Simulation summary

Compound; Case; Method; Remark; Result
Langmuir–Hinshelwood step CoCl₂* + SiH₃* → CoCl* + SiH₃Cl* on Co(0001); -; harmonic transition-state theory on rev-vdW-DF2; "this method missed its lab check on barriers; no saddle was found on the path; a reactant or product has no intact minimum"; "log10 of the forward rate constant in s⁻¹ (200 °C, per site at unit coverages) -11.3; log10 of the forward rate constant in s⁻¹ (300 °C, per site at unit coverages) -6.5; log10 of the forward rate constant in s⁻¹ (400 °C, per site at unit coverages) -3.1"
the reaction SiHI* → SiH* + I* on Si-terminated PtSi(011) (axes b < a < c); -; harmonic transition-state theory on r²SCAN+rVV10//rev-vdW-DF2; the same calculation in rev-vdW-DF2 missed its lab check on barriers; "log10 of the forward rate constant in s⁻¹ (200 °C) 11.9; log10 of the forward rate constant in s⁻¹ (300 °C) 12.0; log10 of the forward rate constant in s⁻¹ (400 °C) 12.1; log10 of the backward rate constant in s⁻¹ (300 °C, per site at unit coverages) 7.3"
reaction CH₃OH* → CH₃O* + H* on Ru/Si-terminated CsCl-type RuSi(110); -; harmonic transition-state theory on RPBE//rev-vdW-DF2; -; "log10 of the forward rate constant in s⁻¹ (200 °C) 6.4; log10 of the forward rate constant in s⁻¹ (300 °C) 7.5; log10 of the forward rate constant in s⁻¹ (400 °C) 8.3; log10 of the backward rate constant in s⁻¹ (300 °C, per site at unit coverages) 4.5; log10 of the reaction probability per collision from the gas (300 °C) -8.9"
splitting of chemisorbed Ru(OH) into a ruthenium adatom and adsorbed OH on Ru(0001); -; harmonic transition-state theory on r²SCAN+rVV10//rev-vdW-DF2; the same calculation in rev-vdW-DF2 missed its lab check on barriers; "log10 of the forward rate constant in s⁻¹ (200 °C) 3.2; log10 of the forward rate constant in s⁻¹ (300 °C) 4.8; log10 of the forward rate constant in s⁻¹ (400 °C) 5.9; log10 of the backward rate constant in s⁻¹ (300 °C, per site at unit coverages) 8.4"
SiCl₃CH₂CHCH₂* dissociation to CH₂CHCH₂* + SiCl₃* on CoSi₂(111)-Si; -; harmonic transition-state theory on RPBE//rev-vdW-DF2; the reactant is unbound in this method, so this means little; "log10 of the forward rate constant in s⁻¹ (200 °C) -2.5; log10 of the forward rate constant in s⁻¹ (300 °C) 0.4; log10 of the forward rate constant in s⁻¹ (400 °C) 2.4"
reaction Rh(acac)(CO)2* → Rh(CO)2* + acac* on Rh(111) precovered with 3.8 NH per nm²; 1.57 nm² cell, acac: acetylacetonate; harmonic transition-state theory on rev-vdW-DF2; "this method missed its lab check on clean surfaces' barriers; may be too fast, as any rise to the separated fragments isn't counted"; "log10 of the forward rate constant in s⁻¹ (200 °C) 3.7; log10 of the forward rate constant in s⁻¹ (300 °C) 5.5; log10 of the forward rate constant in s⁻¹ (400 °C) 6.9; log10 of the reaction probability per collision from the gas (300 °C, if the layer doesn't block it) 0.0"
CH₃NH₂* → CH₃* + NH₂* over Ni-terminated δ-Ni₂Si (100) (b < a < c); -; harmonic transition-state theory on optB88-vdW//rev-vdW-DF2; the same calculation in rev-vdW-DF2 missed its lab check on barriers; "log10 of the forward rate constant in s⁻¹ (200 °C) -6.8; log10 of the forward rate constant in s⁻¹ (300 °C) -3.3; log10 of the forward rate constant in s⁻¹ (400 °C) -0.8; log10 of the backward rate constant in s⁻¹ (300 °C, per site at unit coverages) -4.0; log10 of the reaction probability per collision from the gas (300 °C) -7.8"
surface reaction H₂_ads + O_ads → OH_ads + H_ads on Mo(111); -; harmonic transition-state theory on optB88-vdW//rev-vdW-DF2; the same calculation in rev-vdW-DF2 missed its lab check on barriers; "log10 of the forward rate constant in s⁻¹ (200 °C, per site at unit coverages) 8.1; log10 of the forward rate constant in s⁻¹ (300 °C, per site at unit coverages) 8.8; log10 of the forward rate constant in s⁻¹ (400 °C, per site at unit coverages) 9.4; log10 of the backward rate constant in s⁻¹ (300 °C, per site at unit coverages) 6.9"